DFT results

[r²SCAN] SiC (silicon carbide) (#216), interstitial H at the perfect screw dislocation, Burgers vector 1/2⟨110⟩, line along ⟨110⟩, core structure: glide set, reconstructed with a double period, one defect per 12.3 Å of line (remark: this method missed its lab check in Si): defect–dislocation binding energy at E_F = E_V + 0.28 eV, positive for attraction = 2.15 eV, defect–dislocation binding energy at E_F = E_V + 1.72 eV, positive for attraction = 2.02 eV